First-principles data

We ran DFT (PBEsol) on Sc2GaN3 (P-3m1) and found that its lowest q = 0 optical phonon frequency ν<sub>opt</sub> (minus sign if imaginary) is 118.6 cm^-1, its orientationally averaged electronic relative permittivity ε<sub>r</sub>,∞ is 9.704 and its static refractive index n(0) averaged over directions is 3.115.
When Ag1 Al3 (P4/mmm) (using the CoAl<sub>3</sub> cell parameters) is calculated with MACE-MPA-0 (machine-learned potential), the lowest q = 0 optical phonon frequency ν<sub>opt</sub> (minus sign if imaginary) is 134.3 cm^-1.
We ran DFT (PBE) on In2AlP2Sb (I-4m2) and found that its lowest q = 0 optical phonon frequency ν<sub>opt</sub> (minus sign if imaginary) is 45.49 cm^-1.
We ran PBE+D3 on ordered CdSe<sub>0.5</sub>Te<sub>0.5</sub> (P3m1) (-0.8% isotropic strain within the (0001) plane) and found that its lowest q = 0 optical phonon frequency ν<sub>opt</sub> (minus sign if imaginary) is 17.83 cm^-1.
When Ag3 Rh3 Sb2 (P4mm) is calculated with MACE-MPA-0 (machine-learned potential), the lowest q = 0 optical phonon frequency ν<sub>opt</sub> (minus sign if imaginary) is 56.28 cm^-1.
We ran SevenNet-0 (machine-learned potential) on ordered Ga<sub>1.5</sub>Al<sub>0.5</sub>S<sub>3</sub> (Cm) and found that its lowest q = 0 optical phonon frequency ν<sub>opt</sub> (minus sign if imaginary) is 54.50 cm^-1.
When ordered In<sub>0.5</sub>Al<sub>0.5</sub>P<sub>0.5</sub>Sb<sub>0.375</sub>As<sub>0.125</sub> (R3m) (-0.5% isotropic strain within the (0001) plane) is calculated with DFT (PBE), the lowest q = 0 optical phonon frequency ν<sub>opt</sub> (minus sign if imaginary) is 45.82 cm^-1.
When Al4 N3 P1 (P-43m) (using the Ga<sub>4</sub>PN<sub>3</sub> cell parameters) is calculated with PET-MAD-S 1.6 (machine-learned potential), the lowest q = 0 optical phonon frequency ν<sub>opt</sub> (minus sign if imaginary) is 266.6 cm^-1.
We ran MACE-MPA-0 (machine-learned potential) on Ni1 O6 Ti1 Y2 (P4/mmm) (remark: not the ground state) and found that its lowest q = 0 optical phonon frequency ν<sub>opt</sub> (minus sign if imaginary) is -149.6 cm^-1.
When In1 N4 Sc2 Y1 (P2/m) (ε_[001] = -1%, uniaxial) is calculated with DFT (PBE), the lowest q = 0 optical phonon frequency ν<sub>opt</sub> (minus sign if imaginary) is 108.9 cm^-1.
We ran DFT (r2SCAN) on L10 MnGa (P4/mmm) (at 9 GPa) and found that its lowest q = 0 optical phonon frequency ν<sub>opt</sub> (minus sign if imaginary) is 210.1 cm^-1.
We ran DFT (PBE) on Bi2 Ge1 Te4 (I-4m2) and found that its lowest q = 0 optical phonon frequency ν<sub>opt</sub> (minus sign if imaginary) is -94.94 cm^-1.
We ran MACE-MPA-0 (machine-learned potential) on Al6 N5 P1 (Cm) and found that its lowest q = 0 optical phonon frequency ν<sub>opt</sub> (minus sign if imaginary) is 139.8 cm^-1.
We ran DFT (r2SCAN) on ordered K<sub>0.5</sub>Na<sub>0.5</sub>HS (Pm) (-1.5% isotropic strain within the (001) plane) and found that its lowest q = 0 optical phonon frequency ν<sub>opt</sub> (minus sign if imaginary) is 57.52 cm^-1, its orientationally averaged electronic relative permittivity ε<sub>r</sub>,∞ is 2.915 and its static refractive index n(0) averaged over directions is 1.707.
When Na2MgHg (P63/mmc) is calculated with DFT-LDA, the lowest q = 0 optical phonon frequency ν<sub>opt</sub> (minus sign if imaginary) is 32.63 cm^-1.
When As1 Ga3 Sb2 (Imm2) (ε_[100] = -1.6%, uniaxial) is calculated with DFT (PBE), the lowest q = 0 optical phonon frequency ν<sub>opt</sub> (minus sign if imaginary) is 54.08 cm^-1.
When Al1 Ga1 O3 (R3c) is calculated with DFT (PBE), the lowest q = 0 optical phonon frequency ν<sub>opt</sub> (minus sign if imaginary) is 180.8 cm^-1.
We ran SevenNet-0 (machine-learned potential) on Al2 Bi1 O6 Ti1 (R3) and found that its lowest q = 0 optical phonon frequency ν<sub>opt</sub> (minus sign if imaginary) is 122.6 cm^-1.
We ran optB88-vdW on Ga1 N2 Y1 (R-3m) and found that its lowest q = 0 optical phonon frequency ν<sub>opt</sub> (minus sign if imaginary) is 91.35 cm^-1.
We ran DFT (r2SCAN) on Si2 Sr1 (P-3m1) and found that its lowest q = 0 optical phonon frequency ν<sub>opt</sub> (minus sign if imaginary) is 152.3 cm^-1.
When Al1 As6 Ga1 In4 (P3m1) is calculated with DFT (PBEsol), the lowest q = 0 optical phonon frequency ν<sub>opt</sub> (minus sign if imaginary) is 28.84 cm^-1.
When Ag3 In1 (P-3m1) (+1.2% isotropic strain within the (0001) plane) is calculated with DFT (r2SCAN), the lowest q = 0 optical phonon frequency ν<sub>opt</sub> (minus sign if imaginary) is 47.19 cm^-1.
When ordered Hf<sub>0.25</sub>Zr<sub>0.75</sub>Si (Pmm2) is calculated with PET-MAD-S 1.6 (machine-learned potential), the lowest q = 0 optical phonon frequency ν<sub>opt</sub> (minus sign if imaginary) is -68.93 cm^-1.
When Ag1 Au2 Cu1 Sn2 (Cmcm) is calculated with PET-OMat-S (machine-learned potential), the lowest q = 0 optical phonon frequency ν<sub>opt</sub> (minus sign if imaginary) is 22.96 cm^-1.